Computed values

Sn2SeS3, neutral S-on-Sn antisite (next to 4 S and 2 Se) in a sheet, 36-atom cell by HSE06@PBE -> calculated widest gap near the Fermi level 1.892 eV, calculated gap between filled and empty levels 1.892 eV
hexagonal ZnTiO$_3$ by r2SCAN meta-GGA -> calculated widest gap near the Fermi level 3.498 eV, calculated gap between filled and empty levels 3.498 eV; vs measured: band gap 3.06 eV
Zr$_3$Si$_3$N$_8$ in No. 146, neutral O at an interstitial site (O$_\text{i}$), 28-atom supercell by GGA-PBE -> calculated widest gap near the Fermi level 2.625 eV, calculated gap between filled and empty levels 2.625 eV
Mo3WS8 in Imm2, neutral S vacancy (site 3 of 4), 24-atom cell by optB88-vdW -> calculated widest gap near the Fermi level 0.264 eV, calculated gap between filled and empty levels 0.264 eV
Ga$_2$Al$_5$As$_7$ in No. 1, neutral As vacancy (V$_\text{As}$) (site 2 of 4), 28-atom supercell by r2SCAN meta-GGA -> calculated widest gap near the Fermi level 0.707 eV, calculated gap between filled and empty levels 0.000 eV
Hf$_2$ZrTiO$_8$ in No. 121 by HSE06 hybrid DFT -> calculated widest gap near the Fermi level 5.064 eV, calculated gap between filled and empty levels 5.064 eV
GaBP2 in R3m by r2SCAN+D3(BJ) -> calculated widest gap near the Fermi level 0.664 eV, calculated gap between filled and empty levels 0.664 eV
zinc blende GaAs in No. 216, neutral Ga vacancy (V$_\text{Ga}$), 32-atom supercell by GGA-PBEsol (remark: doubtful: the moment doesn't fit the electron count, so bands are partly filled on this k-mesh) -> calculated widest gap near the Fermi level 0.289 eV, calculated gap between filled and empty levels 0.000 eV; vs measured: undoped GaAs (F-43m): band gap 1.4 eV (300 K)